{"formula": "a-InGaZnO (In:Ga:Zn = 3:2:1)", "case": "hydroxyl's O at an O vacancy holding two H (charge +2)", "xc": "HSE06 on r²SCAN geometries", "remark": "such values missed their lab check; a learned potential made the glass", "size of the quadrupole coupling C_Q of ¹⁷O (mean over 8 sites) [MHz]": 5.52, "size of the quadrupole coupling C_Q of ¹⁷O (lowest of 8 sites) [MHz]": 3.42, "size of the quadrupole coupling C_Q of ¹⁷O (highest of 8 sites) [MHz]": 7.60, "scatter (1σ) of the size of the quadrupole coupling C_Q of ¹⁷O (over 8 sites) [MHz]": 1.36, "size of the quadrupole coupling C_Q of ¹⁷O (mean over the 3 sites where it's bonded to 2 In and 1 Ga) [MHz]": 4.98, "size of the quadrupole coupling C_Q of ¹⁷O (mean over the 4 sites where it's bonded to 1 In and 1 Ga) [MHz]": 6.45}
{"formula": "Si(100)-(2×1):F with F–Si–Si–F dimers", "case": "C atom (bonded to 3 H and N; C-N 1.47 Å; one of 2 alike) of intact adsorbed Sn(NMe2)4, θ = 0.85 nm⁻²", "xc": "r²SCAN ΔSCF on r²SCAN+rVV10 geometries", "remark": "its lab check passed, but had no case like this; at best metastable, as a reacted form is lower", "core-level C 1s binding energy (from the vacuum level of the adsorbate-free surface, calibrated to one measured line) [eV]": 291.69}
{"formula": "AlH(CH3)2 adsorbed on Al-terminated Al3Ta(110) precovered with 8.6 Cl per nm²", "case": "slab area 1.4 × 10⁻¹⁴ cm² per cell", "xc": "rev-vdW-DF2", "remark": "the surface itself rearranges; the layer rearranges into a lower form than its reference; the layer has a lower arrangement that the search missed; may include a further rebuilding of the surface", "shortest bond from adsorbate Al to surface Al [Å]": 2.91, "shortest bond from adsorbate Al to surface Ta [Å]": 3.05, "shortest bond from adsorbate H to surface Ta [Å]": 1.87, "longest Al-C bond length within the adsorbate [Å]": 2.00, "Al-H bond length within the adsorbate [Å]": 1.92}
{"formula": "ScAl", "sg": "Pm-3m", "case": "substitutional tantalum on the aluminum site, chemical-potential range limited by precipitation of the pure elements or by vacancies forming spontaneously, without other compounds as competing phases", "xc": "PBEsol on r²SCAN geometries", "remark": "not checked against measurements", "solution energy (Sc-rich, Ta from bulk Ta) [eV]": -0.25, "solution energy (Al-rich, Ta from bulk Ta) [eV]": 0.69}
{"formula": "P42/nmc polymorph of HfO2 with an overall cation-site Sr occupancy of 6.25%, a compensating O-site vacancy fraction of 3.12% and the dopants ordered to fill contiguous cation planes one at a time, perpendicular to the polar polymorph's c axis", "case": "fully relaxed Hf30Sr2O62 supercell", "xc": "HSE06 on r²SCAN+rVV10 geometries", "remark": "not checked against measurements; the tetragonal cell is distorted, and is tetragonal only on average", "highest filled level relative to the polar Pca21 phase's (aligned at the anions) [eV]": 0.10, "lowest empty level relative to the polar Pca21 phase's (aligned at the anions) [eV]": 0.41}
{"formula": "homogeneous gas-phase protolytic reaction between Ru(OH)2Cl2 and H2O producing Ru(OH)3Cl and HCl", "xc": "transition-state theory with Eckart tunneling on CCSD(T)//ωB97X-D3(BJ)", "remark": "the same calculation in ωB97M-V missed its lab check on rates; overstated, as the saddle lies below the reactants; its basis overbinds saddles with such heavy atoms, so the barrier is probably too low", "log10 of the rate constant in cm³ molecule⁻¹ s⁻¹ (100 °C, high-pressure limit)": -13.4, "log10 of the rate constant in cm³ molecule⁻¹ s⁻¹ (200 °C, high-pressure limit)": -13.4, "log10 of the rate constant in cm³ molecule⁻¹ s⁻¹ (300 °C, high-pressure limit)": -13.4, "log10 of the rate constant in cm³ molecule⁻¹ s⁻¹ (400 °C, high-pressure limit)": -13.4}
{"formula": "CH3CNHCH2 on the Co/Si-terminated (110) surface of CoSi2", "xc": "r²SCAN+rVV10//rev-vdW-DF2", "remark": "the same calculation in rev-vdW-DF2 missed its lab check", "formation energy (against CH4(g), NH3(g) and H2(g)) [eV]": 2.54}
{"formula": "aqueous cleavage of the Sn-O bond of Sn(OH)3-OZn(OH)(H2O)2 (a cluster model of an oxide of In, Ga, Zn or Sn, such as IGZO or ITO) by H2O2 (keeping its O-O bond)", "case": "extra explicit H2O: 3, etchant: 1 mol/L, path: alternative to lowest found, mechanism: metal binds incoming group first", "xc": "ωB97M-V/SMD//B3LYP-D4", "remark": "this method missed its lab check; the metal has fewer neighbors than in many solids, so may react far more easily than its film; the metal may hold too few waters; ωB97M-V's barriers on metals are below measured ones; forms with a further bridge, which can be much lower, were left out", "Gibbs energy barrier at 25 °C (largest rise from the reactants or any minimum reached first) [kJ/mol]": 51.3}
{"formula": "Ti(N(CH3)2)2Cl2 adsorbed on Si/Ti-terminated Ti5Si3(0001)", "xc": "rev-vdW-DF2", "zero-point energy change on adsorption [eV]": 0.06, "net Bader charge on the adsorbate [e]": -0.78, "work function change on adsorption (one adsorbate per 1.44 nm²) [eV]": 0.08, "highest harmonic wavenumber of the adsorbate [cm-1]": 3018}
{"formula": "gas-phase ligand exchange Mo((CH3)3CN)2(N(CH3)2)2 + BH3 → MoH((CH3)3CN)2(N(CH3)2) + BH2N(CH3)2", "xc": "PBE0-D3(BJ)//ωB97X-D3(BJ)", "remark": "not checked against measurements", "reaction enthalpy at 298 K [kJ/mol]": -112.6}
{"formula": "N dangling bond back-bonded to two Si with F added, near the interface of Si3N4 with the polar faces of GaN", "case": "2.5 Å from the N-face GaN (000-1) interface (interface 2) into the amorphous Si3N4", "xc": "r2SCAN", "remark": "one site in one model; a lower structure may be missing; the passivant doesn't stay bonded at the defect; the defect moves or rebonds away from this site; the same calculation in HSE06 missed its lab check", "transition level above valence band of GaN (+1/0) [eV]": 1.76}
{"formula": "reaction Zr(N(CH3)2)2* + H* → Zr(N(CH3)2)* + HN(CH3)2* on Al-terminated D023-ZrAl3(110)", "xc": "RPBE//rev-vdW-DF2", "remark": "this method puts whole depositions too far uphill", "reaction energy (each species adsorbed separately) [eV]": 0.11}
{"formula": "one B atom on free-standing monolayer 1H-MoS2 with O in place of one S of the upper face", "case": "at the transition state for passing through", "xc": "r²SCAN+rVV10", "remark": "bonds of the sheet break open", "largest displacement of an atom of the sheet [Å]": 0.74, "deformation energy of the sheet [eV]": 5.09, "net spin moment [μB]": 1}
{"formula": "(Na, Nb) co-substituted perovskite SrTiO3 (2 Na on Sr sites and 2 Nb on Ti sites per 8 formula units)", "case": "single quasirandom supercell with P1 symmetry at zero stress, pseudocubic axes a, b, c from shortest to longest", "xc": "r²SCAN+rVV10", "remark": "not checked against measurements; functionals give different space groups; omits the quantum motion that keeps real SrTiO3 non-polar; includes local shifts around the defects", "mean polar displacement of Ti along a [Å]": 0.046, "mean polar displacement of Ti along b [Å]": 0.095, "mean polar displacement of Ti along c [Å]": 0.069}
{"formula": "a shorted capacitor of polar (Pca21) Hf0.5Zr0.5O2 (001) between O-ended RuO2(100) electrodes", "case": "6 cation planes thick, ordered alloy, rutile RuO2 strained to fit the film, abrupt single-domain model, polarization counted from cubic fluorite, polarity named as it started, at the interface that the polarization points toward", "xc": "r²SCAN+rVV10", "remark": "not checked against measurements; the film distorted out of its phase; the film reconstructed here", "distance from the film's outermost cations to the electrode's first plane [Å]": 1.57, "buckling of the electrode's first plane [Å]": 0.51, "Bader charge of the nearer half of the electrode [e/nm²]": -1.77, "mean Bader charge of the film's outermost O [e]": -1.12, "greatest height of the film's O beyond its outermost cations [Å]": 1.33}
{"formula": "bare (010) surface of β-Ga2O3", "case": "reaction Ga(dmae)2* + Hdmae(g) → Ga(dmae)3* + H* (on O) (dmae = 2-dimethylaminoethoxide) at a top Ga atom (originally bonded to 3 O), periodic surface cell, 1.37 nm² in area", "xc": "RPBE//r²SCAN+rVV10", "remark": "not checked against measurements; a state may be metastable; crowded by its periodic images; the surface is metastable, as it has a lower form", "reaction energy of the ligand's uptake [eV]": 0.78}
{"formula": "reconstructed F-terminated a-Al2O3 surface", "case": "one impact of a neutral 15 eV Ar atom, normal incidence aimed 1.32 Å from F and 1.45 Å from Al, these being 0.7 Å above and 0.5 Å below the top respectively, slab at 0 K, at F_max on the projectile", "xc": "r²SCAN molecular dynamics", "remark": "one trajectory, not a mean; a learned potential made the glass", "force on the projectile [eV/Å]": 10.4, "distance from the projectile to the nearest O atom [Å]": 2.00, "depth of the projectile (below the host's highest atom, negative above it) [Å]": -0.45, "kinetic energy of the projectile [eV]": 5.04}
{"formula": "gaseous Ti(OH)Br3", "xc": "ωB97X-D3(BJ)", "dipole moment [D]": 2.53}
{"formula": "bare GaAs(110) surface", "case": "surface Ga atom (bonded to 3 As, and to O of the adsorbate; 0.5 Å below the adsorbate-free surface's top heavy atom; one of 2 alike) beside intact adsorbed O2, θ = 0.74 nm⁻²", "xc": "r²SCAN on r²SCAN+rVV10 geometries", "remark": "a bond of the surface opens", "Bader charge of Ga (ground state) [e]": 0.83, "Bader charge of Ga (with the core hole, counting its charge) [e]": 0.79, "range of the initial-state Ga 2p3/2 shifts over the like atoms (highest less lowest) [eV]": 0.07}
{"formula": "bixbyite In2O3", "case": "substitutional hafnium on the indium site next to an oxygen vacancy, 6-fold O-coordinated In site, mean distance 2.19 Å, total magnetic moment 0 μB for q = +3 and 1 μB for q = +2", "xc": "HISS", "remark": "the pair isn't bound at some charges; this method missed its lab check", "transition level above valence band (+3/+2) [eV]": 2.99, "transition level below conduction band (+3/+2) [eV]": 0.55}
{"formula": "dissociation step *Ir(CH2CHCH2)(CO)3 → *Ir(CO)3 + *CH2CHCH2 on H/Ir(211) with 5.5 H atoms per nm² already on the surface", "case": "slab area 1.82 × 10⁻¹⁴ cm² per cell", "xc": "harmonic transition-state theory on optB88-vdW//rev-vdW-DF2", "remark": "the same calculation in rev-vdW-DF2 missed its lab check on clean surfaces' barriers; the barrier may be far too high, as the path may not begin at the reactant's lowest pose; may be too fast, as any rise to the separated fragments isn't counted", "log10 of the reaction probability per collision from the gas (300 °C, if the layer doesn't block it)": 0.0}
{"formula": "amorphous GeS2", "case": "one Ne atom, at one cell's lowest site, centred 3.21 Å from the nearest atom of the undisturbed glass, closest contact Ne to S 3.21 Å", "xc": "PBE0-D3(BJ) on r²SCAN+rVV10 geometries", "remark": "not checked against measurements; a learned potential made the glass", "solution energy (from the free gas, negative if bound) [eV]": -0.06}
{"formula": "NiSi", "sg": "Pnma", "case": "randomly placed S atoms on Si sites, Si-site fraction 24%, overall site fraction 12.0/100", "xc": "r²SCAN on PBEsol geometries", "density of states at the Fermi level [states/(eV atom)]": 0.39}
{"formula": "PdSi", "sg": "Pnma", "case": "free-standing 0.87 nm diameter [010] nanowire, 14-atom Pd7Si7 repeat unit", "xc": "PBEsol on rescaled r²SCAN geometries", "density of states at the Fermi level [states/(eV atom)]": 0.534}
{"formula": "amorphous In-Ga oxide (In:Ga = 1:5)", "case": "In atom (neighbours O at 2.11, 2.12, 2.16, 2.19 and 2.20 Å; nearest metal Ga at 3.18 Å), defect-free, quenched sample 7", "xc": "r²SCAN ΔSCF", "remark": "not checked against measurements; a learned potential made the glass", "core-level In 3d binding-energy shift (relative to its element's mean in the defect-free film) [eV]": -0.09}
{"formula": "the reaction MoOCl4* → MoCl4* + O* on Mo(110) precovered with 14.3 Al per nm²", "case": "1.12 nm² cell", "xc": "harmonic transition-state theory on r²SCAN+rVV10//rev-vdW-DF2", "remark": "the same calculation in rev-vdW-DF2 missed its lab check on clean surfaces' barriers; the saddle has no imaginary mode on a rigid slab; may be too fast, as any rise to the separated fragments isn't counted", "log10 of the reaction probability per collision from the gas (300 °C)": 0.0}
{"formula": "Ni2Si", "sg": "Pnma", "case": "substitutional titanium on the nickel site, lowest-energy inequivalent site", "xc": "RPBE on r²SCAN geometries", "remark": "not checked against measurements", "solution energy (against bulk Ti and bulk Ni) [eV]": 0.19}
{"formula": "amorphous In-Zn oxide (In:Zn = 1:2)", "case": "O atom (bonded to 2 In and 2 Zn at 1.90 to 2.61 Å), defect-free, quenched sample 3", "xc": "r2SCAN", "remark": "such values missed their lab check; a learned potential made the glass", "quadrupole coupling C_Q of ¹⁷O [MHz]": 2.92, "field-gradient asymmetry η": 0.69}
{"formula": "a-InGaZnO (In:Ga:Zn = 1:4:1)", "case": "O atom (neighbours Ga at 1.85 Å (which has 4 O), Ga at 1.92 Å (4 O), Ga at 2.06 Å (4 O); 2.32 Å from the defect) at an O vacancy holding one H (charge +1; as H on metal; the missing O was bonded to 3 Ga and 1 Zn; nearest metals Ga at 1.8 Å, Ga at 2.0 Å, Ga at 2.4 Å, Zn at 2.6 Å and Ga at 3.6 Å)", "xc": "LAK ΔSCF on r²SCAN geometries", "remark": "not checked against measurements; a learned potential made the glass; without the cell's charged background, about 0.2 eV higher per unit of positive charge", "core-level O 1s binding-energy shift (relative to its element's mean in the defect-free film) [eV]": 0.70}
{"formula": "a Ge vacancy near the interface of SiO2 on Si0.75Ge0.25(110) strained to Si", "case": "2.6 Å into the Si0.75Ge0.25 from interface 2, at a site bonded to 4 Si", "xc": "HSE06", "remark": "one site in one model", "net spin moment (charge state -2) [μB]": 0.00, "shortest distance across the vacancy, Si-Si (charge state -2) [Å]": 2.52}
{"formula": "a-InGaZnO (In:Ga:Zn = 2:3:1)", "case": "mean spectrum of 8 random O atoms, sample 6, generated by quenching, no defect introduced, smeared by 1 eV, energy axis anchored to the peak position measured for ZnO", "xc": "r²SCAN with half a core hole", "remark": "such values missed their lab check; a learned potential made the glass", "onset of the O K-edge absorption (where the cross-section reaches 0.25 Mb) [eV]": 532.19, "centroid of the O K-edge absorption (over 528 to 548 eV) [eV]": 538.82, "peak energy of the O K-edge absorption (1st of 2 peaks) [eV]": 535.4, "peak energy of the O K-edge absorption (2nd of 2 peaks) [eV]": 538.5}
{"formula": "the aqueous cleavage of the Si-N bond of Si(OH)3-NHSi(NH2)3 (a cluster model of silicon nitride) by water (helped by H3PO4)", "case": "3 further explicit waters, etchant at 1 mol/L, associative path", "xc": "LC-ωPBE-D3(BJ)/SMD//B3LYP-D4", "remark": "this method missed its lab check", "Gibbs energy of the fourth transition state relative to the separated reactants (Si-N breaks and H transfer, 25 °C) [kJ/mol]": 23.7, "Gibbs energy of the product complex relative to the separated reactants (25 °C) [kJ/mol]": -47.0}